{"compound": "CrF₂InSe", "space_group": "P4/mmm, No. 123", "method": "r²SCAN", "average Bader charge of In [e]": 0.88, "average Bader charge of Cr [e]": 1.61, "average Bader charge of Se [e]": -0.88, "average Bader charge of F [e]": -0.80}
{"compound": "C₄H₆ClNO₆S₂", "space_group": "P2₁2₁2₁, No. 19", "method": "r2SCAN+rVV10", "E_above_hull [meV/atom]": 318, "E_coh [eV atom⁻¹]": 4.28, "density ρ [g/cm3]": 1.91}
{"compound": "SrNi2S3", "space_group": "P41212", "method": "r²SCAN", "effective mass of electrons in the (001) plane [m₀]": 1.7, "conduction-band effective mass along c [m₀]": 0.81}
{"compound": "MnPd5Cu4", "space_group": "P4/mmm", "method": "r²SCAN", "average Bader volume per Mn atom [Å³]": 10.9, "average Bader volume per Pd atom [Å³]": 16.1, "average Bader volume per Cu atom [Å³]": 11.0}
{"compound": "Ag₃Au₄Sn", "space_group": "I4/mmm, No. 139", "method": "r²SCAN", "G [GPa]": 18.1, "modulus of elasticity in tension [GPa]": 51.7, "Poisson's ratio": 0.43, "density ρ [g/cm3]": 14.1, "inverse volume compressibility [GPa]": 114, "universal anisotropy index (5G_V/G_R + K_V/K_R − 6)": 4.9}
{"compound": "CoFe₆Pd₁₂", "space_group": "R-3, No. 148", "method": "r²SCAN", "average Bader charge of Fe [e]": 0.66, "average Bader charge of Co [e]": 0.52, "average Bader charge of Pd [e]": -0.37}
{"compound": "LaMn2Al3", "space_group": "P6/mmm", "method": "r²SCAN", "net magnetization [Bohr magnetons per atom]": 1.20}
{"compound": "Cl₆Cs₂NaTb", "space_group": "Fm-3m, No. 225", "method": "r2SCAN+rVV10 shifted to the HSE06 gap", "lowest photon energy with direct absorption coefficient α_dir ≥ 10 μm⁻¹ [eV]": 6.87, "direct absorption coefficient at 589 nm [per μm]": 0.00, "ideal PCE at 0.5 μm absorber thickness (direct transitions only) [%]": 0.0}
{"compound": "Y2Fe3Al", "space_group": "P63/mmc", "method": "r²SCAN", "optical dielectric constant (real part, 633 nm)": 0.91, "optical dielectric constant (imaginary part, 633 nm)": 20}
{"compound": "In₇Mg₃Rh₂", "space_group": "C2/c, No. 15", "method": "r²SCAN", "Rh 4d partial density of states at the Fermi level per eV per Rh atom": 0.41, "In 5s partial density of states at the Fermi level per eV per In atom": 0.060, "In 5p partial density of states at the Fermi level per eV per In atom": 0.30}
{"compound": "Li₂O₄PbZn", "space_group": "P2/m, No. 10", "method": "r²SCAN", "m_e* [m₀]": 0.40}
{"compound": "LaInSn2", "space_group": "P4/mmm", "method": "r²SCAN", "unsigned quadrupole coupling constant (QCC) of In [MHz]": 165, "position of the highest-frequency peak in the indium NQR spectrum [MHz]": 27.5, "V_zz at the Sn nucleus [×10²¹ V/m²]": 17.7, "tin electric field gradient (EFG) asymmetry parameter": 0.46}
{"compound": "Sc2Te3", "space_group": "Fdd2", "method": "r2SCAN+rVV10", "average Bader charge of Sc [e]": 1.67, "average Bader charge of Te [e]": -1.11}
{"compound": "Cs6YTe4", "space_group": "P63mc", "method": "r2SCAN+rVV10", "number of interstitial electrons per formula unit": 0.28}
{"compound": "Al₂PdRh₂ZnZr₃", "space_group": "Amm2, No. 38", "method": "r²SCAN", "unsigned quadrupole coupling constant (QCC) of Al [MHz]": 3.63, "position of the highest-frequency peak in the aluminum NQR spectrum [MHz]": 1.05}
{"compound": "Ba2SrSbO6", "space_group": "Fm-3m", "method": "r²SCAN", "magnetic polarization J [T]": 0.071, "spin polarization at E_F [%]": -100}